Computed values

| crystal | symmetry | theory | result |
|---|---|---|---|
| Ba4 C2 Cu1 Li1 O10 | I-42m, no. 121 | r2SCAN | ρ_calc 5.27 g cm⁻³; energy relative to the most stable decomposition products -40 meV per atom; cohesive energy of the solid 5.50 eV/atom |
| Bi2 I1 In1 O4 | P4/mmm, no. 123 | r2SCAN | ρ_calc 8.36 g cm⁻³; energy relative to the most stable decomposition products 39 meV per atom; cohesive energy of the solid 3.81 eV/atom |
| Ir2 S4 Zn1 | Fd-3m, no. 227 | r²SCAN+rVV10 | ρ_calc 7.77 g cm⁻³; energy relative to the most stable decomposition products 18 meV per atom; cohesive energy of the solid 4.80 eV/atom |
| V2P | Pmmn | r2SCAN | ρ_calc 5.79 g cm⁻³; energy relative to the most stable decomposition products 17 meV per atom; cohesive energy of the solid 5.10 eV/atom; density of states at the Fermi energy 0.49 per eV per atom |
| Al2 Ge3 Sr3 | P-62m, no. 189 | r2SCAN | ρ_calc 4.00 g cm⁻³; energy relative to the most stable decomposition products 46 meV per atom; cohesive energy of the solid 3.58 eV/atom; density of states at the Fermi energy 0.30 per eV per atom |
| N2 Ta3 | Cmcm, no. 63 | r2SCAN | ρ_calc 15.34 g cm⁻³; energy relative to the most stable decomposition products 311 meV per atom; cohesive energy of the solid 7.54 eV/atom; density of states at the Fermi energy 0.31 per eV per atom |
| YbB2C2 | P4/mbm | r2SCAN | ρ_calc 7.15 g cm⁻³; energy relative to the most stable decomposition products 7 meV per atom; cohesive energy of the solid 6.43 eV/atom; density of states at the Fermi energy 0.71 per eV per atom |
| Al3 Cr1 O6 | R32, no. 155 | r²SCAN+U | ρ_calc 4.32 g cm⁻³; energy relative to the most stable decomposition products 13 meV per atom |
| Ni1 O4 Te1 | Pnc2, no. 30 | r²SCAN+U | ρ_calc 6.39 g cm⁻³; energy relative to the most stable decomposition products 25 meV per atom |
| Be2 Cs1 F5 | P31m, no. 157 | PBE | ρ_calc 3.13 g cm⁻³; energy relative to the most stable decomposition products 15 meV per atom; cohesive energy of the solid 4.93 eV/atom |
| Mg3 Ni4 O8 | R-3m, no. 166 | r2SCAN | ρ_calc 5.06 g cm⁻³; energy relative to the most stable decomposition products 8 meV per atom; cohesive energy of the solid 4.97 eV/atom |
| Fe1 Ni3 O8 Zn2 | C2/m, no. 12 | r2SCAN | ρ_calc 5.82 g cm⁻³; energy relative to the most stable decomposition products 20 meV per atom; cohesive energy of the solid 4.52 eV/atom; density of states at the Fermi energy 0.15 per eV per atom |